Compound & Space group & System & Theory & Result & observed \\
\hline
FeThN$_2$ (112) & P4/mmm & - & DFT (r2SCAN) & surface formation energy 1.59 J/m² & - \\
Fe$_4$Co$_8$Al$_3$P & P4/mmm & - & DFT (r2SCAN) & mean atomic volume 11.3 Å³/atom & - \\
V$_2$Fe$_4$ZnSi (201) & P4/mmm & - & DFT (r2SCAN) & surface formation energy 2.51 J/m² & - \\
AuAsO$_3$ & Pnna & - & DFT (r2SCAN) & ΔE$_f$ -0.76 eV atom⁻¹ & - \\
ZrFe$_5$Ge & Pmn2$_1$ & - & DFT (r2SCAN) & mean atomic volume 14.0 Å³/atom & - \\
alpha-FeF$_3$ & - & - & r2SCAN+U & ΔE$_f$ -2.64 eV atom⁻¹ & formation enthalpy -1039 kJ/mol \\
Na2PtZrO5 & Pnma & - & DFT (r2SCAN) & mean atomic volume 12.1 Å³/atom & - \\
Th2ZrNbSb2 & Immm & - & DFT (PBEsol) & shear modulus G 40 GPa; modulus of elasticity 106 GPa & - \\
Cu4TeSe5 & Pmmn & - & DFT (r2SCAN) & net spin moment 0.00 μ_B/atom & - \\
WMo2N6 & Cmcm & - & r2SCAN+rVV10 & ΔE$_f$ -0.47 eV atom⁻¹ & - \\
Ti8Si & Fmmm & - & DFT (r2SCAN) & crystallographic density D$_x$ 4.49 g/cm³; ΔE vs. competing phases 42 meV atom⁻¹; cohesive energy 4.88 eV atom⁻¹; DOS(E$_F$) 0.66 per eV per atom & - \\
GeSe$_2$S & Cc & - & DFT (r2SCAN) & net spin moment 0.00 μ_B/atom & - \\
BeHf$_2$O$_4$ & I4/mmm & - & DFT (PBEsol) & mean atomic volume 9.3 Å³/atom & - \\
YMoSe$_3$ & P$\bar{1}$ & - & r2SCAN+rVV10 & mean atomic volume 23.9 Å³/atom & - \\
K$_2$Ba$_3$Nb$_2$Re$_2$O$_{13}$ (001) & I4/mmm & - & DFT (r2SCAN) & surface formation energy 0.45 J/m² & - \\
Ti$_{11}$CrGa$_6$ & P$\bar{6}$2m & - & DFT (r2SCAN) & bulk modulus B 114 GPa & - \\
TlInO$_2$(OH)$_2$ & Pm & - & r2SCAN+rVV10 & bulk modulus B 124 GPa & - \\
Co2IrSn & P3m1 & - & DFT (r2SCAN) & mean atomic volume 15.2 Å³/atom & - \\
ScSb$_3$S$_6$ & Cmc2$_1$ & - & DFT (r2SCAN) & mean atomic volume 24.8 Å³/atom & - \\
Sr$_7$Bi$_8$Ru$_6$O$_{42}$ & P3 & - & DFT (r2SCAN) & bulk modulus B 90 GPa & - \\
alpha-GaF$_3$ (01$\bar{1}$2) & - & - & DFT (r2SCAN) & surface formation energy 0.85 J/m² & - \\
Zn$_2$In$_2$Se$_5$ & P2$_1$ & - & r2SCAN+rVV10 & net spin moment 0.00 μ_B/atom & - \\
MnV$_4$O$_5$ & C2/m & - & r2SCAN+U & bulk modulus B 175 GPa & - \\
ZrNb$_3$Fe$_8$ & I$\bar{4}$2d & - & DFT (r2SCAN) & bulk modulus B 165 GPa & - \\
NiTh5N4 & Cmcm & (101) surface, no spin & DFT (r2SCAN) & WF 2.24 eV & - \\
InZrSbO$_6$ & P6$_3$22 & - & r2SCAN+rVV10 & calculated E$_g$^dir 3.63 eV & - \\
K2Ba4Hf4RuOsO18 & P2/m & - & DFT (r2SCAN) & shear modulus G 107 GPa; modulus of elasticity 266 GPa & - \\
VPdAu & Pmmn & - & DFT (r2SCAN) & crystallographic density D$_x$ 12.66 g/cm³; cohesive energy 4.30 eV atom⁻¹; DOS(E$_F$) 0.366 per eV per atom & - \\
Sr$_2$GaOsO$_6$ & R$\bar{3}$ & - & hybrid DFT (HSE06) & calculated bandgap 1.68 eV & - \\
AgGaSn$_2$Bi$_4$ & Cm & - & r2SCAN+rVV10 & mean atomic volume 30.8 Å³/atom & - \\
MnInF$_3$ & P2$_1$3 & - & r2SCANh & calculated E$_g$^dir 3.91 eV; crystallographic density D$_x$ 4.71 g/cm³; ΔE vs. competing phases 99 meV atom⁻¹ & - \\
Mg3VO4 & P2/c & - & r2SCAN+U & maximum local moment m$_{max}$ 2.20 μB; saturation magnetic polarisation J$_s$ 0.00 T; energetic preference for ferromagnetism over the lowest-lying alternative ordering -144 meV per magnetic atom & - \\